First-principles data

diamond cubic Si (Fd-3m), Rh on Si's site, charge 0, spin 1/2, about C3v symmetry, nucleus: Si with 4 Si at 2.35 to 2.36 Å, 7.79 Å from the atom with the most spin, mean of 3 alike by PBEsol on HSE06 geometries (remark: sensitive to the k-mesh; the isotropic part lacks core polarization) => isotropic ²⁹Si hyperfine parameter A_iso -16.7 MHz, ²⁹Si anisotropic HFCC A_aniso (A∥ = A_iso + 2A_aniso) -1.76 MHz